AlCoO₆Sb₂ (Pmm2, #25)
functional: rev-vdW-DF2
calculated bandgap: 0.2 eV

edgarbaileyite (Hg₆O₇Si₂)
functional: DFT-LDA
calculated lowest direct bandgap: 1.439 eV